DFT results

vacancy-ordered double perovskite Cs2GeCl6 (Fm-3m); PBEsol; formation energy per atom -1.49 eV per atom; vs lab value: formation enthalpy = -1451 kJ/mol, or -1.671 eV/atom (single crystal, 298 K)
CsRbSe (F-43m, cubic); RPA@r2SCAN; formation energy per atom -1.27 eV per atom
Sc4InGaN6 (P2/m, monoclinic); PET-OMat-S (machine-learned potential); formation energy per atom -1.24 eV per atom
CoRh2In (Fm-3m, cubic); MACE-MPA-0 (machine-learned potential); formation energy per atom -0.06 eV per atom
YSc3O8 (Cm, monoclinic); r2SCAN+D3(BJ); formation energy per atom -3.20 eV per atom
In3AlP2As2 (Cmm2, orthorhombic); PET-OMAD-S (machine-learned potential); formation energy per atom -0.26 eV per atom
Pb2TiSe2S2 (Fmm2); rVV10 (remark: doubtful: it includes the strain energy of another functional's geometry); formation energy per atom -0.79 eV per atom
YZrSn4 (F-43m); r2SCAN; formation energy per atom 0.06 eV per atom
ScZrRuCu (F-43m); revTPSS; formation energy per atom -0.37 eV per atom
CdHg4Te5 (I-4, tetragonal); r2SCAN; formation energy per atom -0.27 eV per atom
BaPdTe2 (I-4m2, tetragonal); r2SCAN; formation energy per atom -1.12 eV per atom
TiPtAl5 (P4/mmm, tetragonal); r2SCAN; formation energy per atom -0.59 eV per atom
Rh3Sn (Pm-3m, cubic); HSE06 (remark: doubtful: it includes the strain energy of another functional's geometry); formation energy per atom -0.41 eV per atom
RbNaCdF6 (P312, trigonal); WC (remark: doubtful: a missing or small moment may come from starting with too little spin, or none); formation energy per atom -1.86 eV per atom
Y2Co3Ge (R-3m, rhombohedral); r2SCAN; formation energy per atom -0.22 eV per atom
CsH2As (C2, monoclinic); PBEsol; formation energy per atom -0.26 eV per atom